{"compound": "Ti₄PtCu", "space_group": "P4/mmm, No. 123", "method": "r2SCAN meta-GGA", "density [g/cm³]": 7.972, "mean distance to the nearest neighbour [Å]": 2.703, "lattice constant a [Å]": 3.072, "lattice constant c [Å]": 9.933, "mean distance from the Cu site to its 12 nearest neighbours [Å]": 2.817}
{"compound": "SrAg₂SiS₄", "space_group": "I222, No. 23", "method": "r2SCAN meta-GGA", "formation energy [eV per atom]": -1.0}
{"compound": "SiAsS", "space_group": "P-1, No. 2", "system": "[100] axis strained uniaxially by -1.2%", "method": "GLLB-SC", "theoretical smallest direct gap [eV]": 2.885}
{"compound": "FePd", "space_group": "I41/amd", "system": "+1% biaxial strain in the (001) plane", "method": "r2SCAN meta-GGA", "remark": "without LO-TO splitting", "highest zone-center phonon frequency [cm⁻¹]": 218}